formula; space group; method; calculated Eg [eV]
Sr2ScNbO6; I4/m; HSE; 4.55